DFT results

compound & case & functional & remark & result \\
\hline
AlN & aluminum-site vanadium, global-minimum configuration found for each charge state & DD-r2SCAN & not checked against measurements & transition level above valence band (+1/0) 2.59 eV; pressure coefficient of the transition level's height above the valence band (+1/0) 14 meV/GPa; pressure coefficient of the transition level's depth below the conduction band (+1/0) 30 meV/GPa \\
Si & Si_i center, overall spin moment 1 μB when the defect charge is +1, 0 μB when it is 0, metastable arrangement when it is +1 & DD-r2SCAN & one charge is never the lowest (negative U) & transition level above valence band (+1/0) 0.39 eV; transition level below conduction band (+1/0) 0.76 eV \\